DFT results

RPBE ΔSCF on r2SCAN+rVV10 geometries run on bare Rh(111) surface, C atom (bonded to 2 O and C, and to Rh of the surface) of intact adsorbed CF3COOH, coverage 1.01 per nm² (remark: not checked against measurements) finished: C 1s core-level shift (CLS) referenced to C with 2 O and one C as neighbors in the free CF3COOH molecule, with the surface's pre-adsorption work function added = -4.73 eV
PBEsol ΔSCF on r2SCAN+rVV10 geometries run on (101)-oriented α-cristobalite SiO2 with 4.9 × 10¹⁴ surface NH2 groups/cm², C atom (in C9H24HfN3; bonded to 3 H and C; one of 3 alike) of the adsorbed product of the step N-H* + Hf(NEtMe)4 → N-Hf(NEtMe)3* + HNEtMe, coverage 0.61 per nm² (remark: not checked against measurements; one of several forms of this termination; the surface is metastable, as it has a lower form; the product may have lower forms) finished: C 1s CLS (ref.: C bonded to 3 H and 1 C in gaseous Hf(NMeEt)4) = -1.14 eV
PBEsol ΔSCF on r2SCAN+rVV10 geometries run on H–Si(100)(2×1) with one Si–H bond per dimer atom, C atom (in C3H6O2; bonded to 3 H and C) of reacted EtCOOH (inserted into a surface Si-Si bond), coverage 0.85 per nm² (remark: not checked against measurements; other products may be lower) finished: core-level C 1s binding-energy shift (relative to C bonded to 3 H and C in gaseous EtCOOH) = -0.98 eV
HSE06 ΔSCF on r2SCAN+rVV10 geometries run on hydroxyl-covered monoclinic HfO2(-111) with OH densities of 2.3 nm⁻² (terminal) and 2.3 nm⁻² (bridging), C atom (in C3H9HfNO; bonded to 3 H and N) of the adsorbed product of the step (O)2Hf(NEtMe)2* + H2O → (O)2Hf(NEtMe)(OH)* + HNEtMe (earlier: Hf(NEtMe)4 binds at O-H and loses NEtMe as HNEtMe, then the grafted group loses NEtMe as HNEtMe to another O-H), coverage 0.76 per nm² (remark: not checked against measurements; the product may have lower forms) finished: binding-energy offset of the C 1s photoemission line from that of C bonded to one N and 3 H in Hf(NMeEt)4 gas = -0.12 eV
HSE06 ΔSCF on r2SCAN+rVV10 geometries run on bare α-Al2O3(0001), C atom (in CH3; bonded to 3 H, and to Al of the surface) of reacted AlMe2(OiPr) (split into C4H10AlO (on Al and O) and CH3 (on Al)), coverage 0.73 per nm² (remark: not checked against measurements; other products may be lower) finished: C 1s binding energy shift relative to C bonded to 3 H and Al in gas-phase AlMe2(OiPr) = -0.71 eV
HSE06 ΔSCF on r2SCAN+rVV10 geometries run on bare (-111) surface of monoclinic ZrO2, C atom (bonded to H and 2 O, and to O of the surface) of intact adsorbed HCOOH, coverage 0.75 per nm² (remark: not checked against measurements; at best metastable, as a reacted form is lower) finished: C 1s XPS chemical shift with respect to C bound to H and 2 O in gas-phase HCOOH = -1.29 eV
PBEsol ΔSCF on r2SCAN+rVV10 geometries run on clean RuAl(110), C atom (in C2H6Al; bonded to 3 H and Al, and to Ru of the surface) of reacted AlHMe2 (split into C2H6Al (on Ru) and H (on Ru)), coverage 1.00 per nm² (remark: not checked against measurements; other products may be lower) finished: core-level C 1s binding-energy shift (relative to C bonded to 3 H and Al in gaseous AlHMe2, after adding the adsorbate-free surface's work function) = -1.31 eV
r2SCAN ΔSCF on r2SCAN+rVV10 geometries run on amorphous InGaZnO4 with 6.9 OH per nm², C atom (bonded to 3 H and N; one of 8 alike) of intact adsorbed Hf(NMe2)4, coverage 0.86 per nm² (remark: not checked against measurements; one small patch, and a learned potential made the glass; the surface is metastable, as it has a lower form) finished: shift of the carbon 1s binding energy from that of carbon bonded to 3 H and one N in tetrakis(dimethylamino)hafnium vapour = -0.43 eV, initial-state component of the C 1s XPS chemical shift with respect to C bonded to 3 H and N in gaseous tetrakis(dimethylamido)hafnium = 0.38 eV, C 1s final-state shift referenced to C bonded to 3 H and N in gaseous TDMAHf = -0.81 eV
r2SCAN ΔSCF on r2SCAN+rVV10 geometries run on bare W(110) surface, C atom (in C6H6N; bonded to H and 2 C, and to W of the surface; C-C 1.46 to 1.47 Å, C-surface W 2.18 Å; one of 3 alike) of the adsorbed product of the step aniline → NHPh* + H* (aniline dissociates at a bond to H), coverage 0.88 per nm² (remark: not checked against measurements; the product may have lower forms) finished: C 1s CLS after adding the surface's pre-adsorption work function (ref. C in gas-phase aniline, bonded to H and 2 C, non-H neighbours at 1.39 and 1.40 Å) = -1.02 eV, initial-state part of the C 1s shift (relative to C bonded to H and 2 C in gaseous aniline, 1.39 and 1.40 Å from its heavy neighbours, after adding the adsorbate-free surface's work function) = 1.73 eV, final-state (screening) part of the C 1s shift (relative to C bonded to H and 2 C in gaseous aniline, 1.39 and 1.40 Å from its heavy neighbours, after adding the adsorbate-free surface's work function) = -2.75 eV
PBEsol ΔSCF on HSE06 geometries run on SiO2/4H-SiC(11-20) interface, C atom (bonded to 4 Si at 1.88 to 1.89 Å; 6.8 Å into the 4H-SiC from the interface) in a stack (remark: atoms' shifts narrowly missed their lab check; one small model of the interface) finished: C 1s core-electron binding energy shift (ΔCEBE), with the 4H-SiC interior average set to zero = 0.00 eV, initial-state contribution to the C 1s core-level shift relative to the mean line inside the 4H-SiC = 0.00 eV, screening contribution to the C 1s binding energy shift relative to the average in the 4H-SiC interior = 0.00 eV
PBEsol ΔSCF on r2SCAN+rVV10 geometries run on Ru(0001) with 1 ML of H in fcc sites, C atom (in C8H25MoN4; bonded to 3 H and N; one of 8 alike) of reacted Mo(NMe2)4 (turned into C8H25MoN4 (with H from the slab, on Ru)), coverage 0.99 per nm² (remark: not checked against measurements; other products may be lower) finished: core-level C 1s binding-energy shift (relative to C bonded to 3 H and N in gaseous Mo(NMe2)4, after adding the adsorbate-free surface's work function) = 0.02 eV
PBEsol ΔSCF on r2SCAN+rVV10 geometries run on O(2×1)/Mo(110) with threefold-hollow adsorption at θ_O = 0.5, C atom (bonded to 3 H and C) of intact adsorbed BuSH, coverage 0.89 per nm² (remark: not checked against measurements; at best metastable, as a reacted form is lower; the hole is probably overscreened in this small cell) finished: core-level C 1s binding-energy shift (relative to C bonded to 3 H and C in gaseous BuSH, after adding the adsorbate-free surface's work function) = -0.97 eV
PBEsol ΔSCF on r2SCAN+rVV10 geometries run on bare CoSi2(111), ending in a Si-Co-Si trilayer, C atom (bonded to F and 2 C; one of 2 alike) of intact adsorbed hexafluorobutadiene, coverage 0.91 per nm² (remark: not checked against measurements; at best metastable, as a reacted form is lower) finished: core-level C 1s binding-energy shift (relative to C bonded to 2 C and F in gaseous C4F6, after adding the adsorbate-free surface's work function) = -2.68 eV
r2SCAN ΔSCF on r2SCAN+rVV10 geometries run on bare C54-TiSi2(001), C atom (bonded to H and 2 C; 3.3 Å above the adsorbate-free surface's top heavy atom) of intact adsorbed pyridine, coverage 0.64 per nm² (remark: not checked against measurements; the thin slab distorts; the surface is metastable, as it has a lower form) finished: core-level C 1s binding-energy shift (relative to C bonded to H and 2 C in gaseous pyridine, 1.39 and 1.39 Å from its heavy neighbours, after adding the adsorbate-free surface's work function) = -2.59 eV, initial-state part of the C 1s shift (relative to C bonded to H and 2 C in gaseous pyridine, 1.39 and 1.39 Å from its heavy neighbours, after adding the adsorbate-free surface's work function) = 0.13 eV, final-state (screening) part of the C 1s shift (relative to C bonded to H and 2 C in gaseous pyridine, 1.39 and 1.39 Å from its heavy neighbours, after adding the adsorbate-free surface's work function) = -2.72 eV
HSE06 ΔSCF on r2SCAN geometries run on 4H-SiC (P63mc), N on C's site next to interstitial N, 4H polytype, charge 0, on the C site with 4 Si at 1.88 to 1.90 Å, atom: C with 4 Si at 1.90 to 1.92 Å, 3.1 Å from the defect (remark: such values missed their lab check) finished: C 1s XPS chemical shift vs. the equivalent site in the defect-free crystal = 0.29 eV, C 1s core-level binding energy shift relative to the average over C sites in the perfect crystal = 0.32 eV
HSE06 ΔSCF on r2SCAN+rVV10 geometries run on clean AlN(10-10), C atom (bonded to H, 2 C and Mg; one of 4 alike) of intact adsorbed MgCp2, coverage 1.08 per nm² (remark: not checked against measurements; partly dissociated, with a bond stretched by over 18%) finished: C 1s BE shift from Cp2Mg vapor (reference atom: C bonded to H, 2 C and Mg) = -0.12 eV
r2SCAN ΔSCF on r2SCAN+rVV10 geometries run on (2×2) phase of fcc-site O on Ir(111) at 1/4 ML coverage, C atom (bonded to H, 2 C and Ir; one of 7 alike) of intact adsorbed (1,3-cyclohexadiene)(methylcyclopentadienyl)iridium, coverage 0.98 per nm² (remark: not checked against measurements) finished: core-level C 1s binding-energy shift (relative to C bonded to H, 2 C and Ir in gaseous Ir(MeCp)(chd), 1.42, 1.43 and 2.27 Å from its heavy neighbours, after adding the adsorbate-free surface's work function) = 0.34 eV, initial-state part of the C 1s shift (relative to C bonded to H, 2 C and Ir in gaseous Ir(MeCp)(chd), 1.42, 1.43 and 2.27 Å from its heavy neighbours, after adding the adsorbate-free surface's work function) = 2.11 eV, final-state (screening) part of the C 1s shift (relative to C bonded to H, 2 C and Ir in gaseous Ir(MeCp)(chd), 1.42, 1.43 and 2.27 Å from its heavy neighbours, after adding the adsorbate-free surface's work function) = -1.77 eV
HSE06 ΔSCF on r2SCAN+rVV10 geometries run on clean anatase TiO2(101) surface, C atom (in C3H9Si; bonded to 3 H and Si; one of 3 alike) of the adsorbed product of the step SiMe3(NMe2) → SiMe3* + NMe2*, coverage 0.86 per nm² (remark: not checked against measurements; the product may have lower forms) finished: shift in carbon 1s binding energy from its value for C bonded to 3 H and one Si in N,N-dimethyltrimethylsilylamine vapour = -0.10 eV
RPBE ΔSCF on r2SCAN+rVV10 geometries run on TiN(111) slab capped by a complete O plane in place of the next N plane, with one O–H bond per three capping O atoms, C atom (bonded to 2 H, C and Ga; one of 3 alike) of intact adsorbed GaEt3, coverage 1.08 per nm² (remark: not checked against measurements; an idealized termination; the hole is probably overscreened in this small cell) finished: core-level C 1s binding-energy shift (relative to C bonded to 2 H, C and Ga in gaseous GaEt3, after adding the adsorbate-free surface's work function) = -1.93 eV
r2SCAN ΔSCF on r2SCAN+rVV10 geometries run on bare Co(0001), C atom (bonded to 3 H and N; one of 4 alike) of intact adsorbed SiMe2(NMe2)2, coverage 1.19 per nm² (remark: not checked against measurements; the hole is probably overscreened in this small cell) finished: ΔBE(C 1s) vs. C bonded to 3 H and N in Me2Si(NMe2)2(g) after adding Φ of the adsorbate-free surface = -0.23 eV, final-state (screening) part of the C 1s shift (relative to C bonded to 3 H and N in gaseous SiMe2(NMe2)2, after adding the adsorbate-free surface's work function) = -2.31 eV
HSE06 ΔSCF on r2SCAN+rVV10 geometries run on clean MgO(100), C atom (bonded to 3 H and N; one of 4 alike) of intact adsorbed Zr(NEtMe)4, coverage 0.71 per nm² (remark: not checked against measurements) finished: shift in carbon 1s binding energy from that of carbon bonded to 3 H and N in gaseous tetrakis(ethylmethylamino)zirconium = -0.85 eV